{"compound": "Sr2CaO3", "space_group": "P-3m1, no. 164", "method": "r2SCAN", "slope of the CB edge energy vs. temperature at T = 300 K in a fixed cell [meV/K]": -0.06, "CBM ZPR (fixed lattice) [meV]": -133, "CB edge energy shift ΔEc at 300 K excluding lattice expansion [meV]": -133}
{"compound": "Mo2SeS3", "space_group": "P3m1, no. 156", "method": "r2SCAN", "slope of the CB edge energy vs. temperature at T = 300 K in a fixed cell [meV/K]": -0.16, "CBM ZPR (fixed lattice) [meV]": -31, "CB edge energy shift ΔEc at 300 K excluding lattice expansion [meV]": -62}
{"compound": "wurtzite-derived beryllium silicon nitride", "method": "r2SCAN", "slope of the CB edge energy vs. temperature at T = 300 K in a fixed cell [meV/K]": -0.14, "CBM ZPR (fixed lattice) [meV]": -210, "CB edge energy shift ΔEc at 300 K excluding lattice expansion [meV]": -225}
{"compound": "scheelite-type yttrium orthovanadate", "method": "r2SCAN", "slope of the CB edge energy vs. temperature at T = 300 K in a fixed cell [meV/K]": -0.39, "CBM ZPR (fixed lattice) [meV]": -337, "CB edge energy shift ΔEc at 300 K excluding lattice expansion [meV]": -392}
{"compound": "Sc2TiO5", "space_group": "Cmc21", "method": "r2SCAN", "slope of the VB edge energy vs. temperature at T = 300 K in a fixed cell [meV/K]": 0.25, "shift of the valence band top due to zero-point vibrations in a fixed cell [meV]": 271, "VBM renormalization at 300 K without thermal expansion [meV]": 306}
{"compound": "sulvanite-type copper tantalum telluride", "method": "r2SCAN", "slope of the CB edge energy vs. temperature at T = 300 K in a fixed cell [meV/K]": -0.16, "CBM ZPR (fixed lattice) [meV]": -13, "CB edge energy shift ΔEc at 300 K excluding lattice expansion [meV]": -52}
{"compound": "scheelite-type hafnium germanate", "method": "r2SCAN", "slope of the CB edge energy vs. temperature at T = 300 K in a fixed cell [meV/K]": -0.29, "CBM ZPR (fixed lattice) [meV]": -275, "CB edge energy shift ΔEc at 300 K excluding lattice expansion [meV]": -315}
{"compound": "La2MgTiO6", "space_group": "P21/c", "method": "r2SCAN", "slope of the VB edge energy vs. temperature at T = 300 K in a fixed cell [meV/K]": 0.30, "shift of the valence band top due to zero-point vibrations in a fixed cell [meV]": 249, "VBM renormalization at 300 K without thermal expansion [meV]": 294}
{"compound": "CdZn7Se8", "space_group": "F-43m, no. 216", "method": "r2SCAN", "slope of the VB edge energy vs. temperature at T = 300 K in a fixed cell [meV/K]": 0.16, "shift of the valence band top due to zero-point vibrations in a fixed cell [meV]": 37, "VBM renormalization at 300 K without thermal expansion [meV]": 71}
{"compound": "MgInAlF6", "space_group": "P312, no. 149", "method": "r2SCAN", "slope of the VB edge energy vs. temperature at T = 300 K in a fixed cell [meV/K]": 1.17, "shift of the valence band top due to zero-point vibrations in a fixed cell [meV]": 367, "VBM renormalization at 300 K without thermal expansion [meV]": 616}
{"compound": "rhombohedral perovskite BiAlO3", "method": "r2SCAN", "slope of the VB edge energy vs. temperature at T = 300 K in a fixed cell [meV/K]": 0.50, "shift of the valence band top due to zero-point vibrations in a fixed cell [meV]": 245, "VBM renormalization at 300 K without thermal expansion [meV]": 340}
{"compound": "CdZn2O3", "space_group": "Cc, no. 9", "method": "r2SCAN", "slope of the VB edge energy vs. temperature at T = 300 K in a fixed cell [meV/K]": 0.17, "shift of the valence band top due to zero-point vibrations in a fixed cell [meV]": 106, "VBM renormalization at 300 K without thermal expansion [meV]": 136}